According to DFT (PBEsol), Ni-site Fe (site 3 of 4) in Hf-Ni-Al compound Hf2Ni9Al (#123) (1 out of 36) has a lattice constant a of 3.649 Å, a lattice constant c of 10.76 Å, a mean distance from the doped site to its 12 nearest neighbours of 2.598 Å and a change in volume per atom of 0.196 %. At the DFT-LDA level, S-site Cl in Zr2S (zirconium sulfide) (#164) (1 out of 9) (remark: doubtful: it includes the strain energy of another functional's geometry) shows a substitution energy of 1.80 eV. At the DFT (PBEsol) level, Sr5CaSe6 (strontium calcium selenide) (#189) shows a mean electron effective mass of 0.50 electron masses. At the HSE03 level, Sc2Bi2Sb2Te9 (Cm) (remark: doubtful: differences from other cells or methods may come from unequal k-meshes, smearings or other settings) shows a hole mass (harmonic mean over directions) of 0.260 m_e. According to DFT (PBEsol), PdGeBi (C2/m) has a lowest optical phonon at the zone centre (negative if imaginary) of 54.85 cm⁻¹. At the HSE06+D3(BJ) level, NaAgCl6 (sodium silver chloride) (#2) shows a computed widest gap near the Fermi level of 2.281 eV and a computed gap between filled and empty levels of 1.405 eV. According to HSE06+D3, a sheet of AuNbS3 (P21/m) (1 layer) has a cleavage energy of 0.37 J/m². At the r2SCAN meta-GGA level, the (110) surface of MnCu2In (Fm-3m) (6.5 Å film) shows a work function of 4.51 eV. According to r2SCAN+D3(BJ)+SOC, a neutral Y interstitial in Y2TaNbSi2 (P-4m2) (24-atom cell) has a density of states within about 0.4 eV of the Fermi level of 0.567 states/eV per atom. At the r2SCAN meta-GGA level, Si-site Cu (site 1 of 2) in silicon(IV) oxide (SiO2) (#72) (1 out of 12) shows a net spin moment of the cell of 3 μB and a largest spin moment on one atom of 1.141 μB. At the HSE06 hybrid DFT level, the (10-10) face of Mo-Co-Al compound Mo3Co3Al2 (#155) (t_film = 6.0 Å) shows a computed band gap of 0.00 eV. At the r2SCAN meta-GGA level, a neutral Ga-on-Al antisite (9-fold site) in Ca2GaAl2 (C2/m) (30-atom cell, from the pure elements) shows a formation energy of -0.60 eV. According to HSE06 hybrid DFT, C-site Ge in vanadium aluminium carbide MAX phase (#194) (1 out of 8) has a density of states within about 0.4 eV of the Fermi level of 0.455 states/eV per atom. According to DFT (PBEsol), FeNi3B2 (C2) has a density of states within about 0.4 eV of the Fermi level of 0.708 states/eV per atom, a spin polarisation near the Fermi level of -24.45 % and a largest spin moment on one atom of 1.845 μB. According to SevenNet-l3i5 (machine-learned potential), a neutral S vacancy (site 3 of 4) in S4SeTeZn6 (#8) (36-atom host supercell, chemical potentials taken from the elemental phases) has a formation energy of 3.39 eV. According to HISS, the (100) face of ZrMn2B2 (zirconium manganese boride) (#139) (t_film = 11.8 Å) (remark: doubtful) has a work function of 4.12 eV.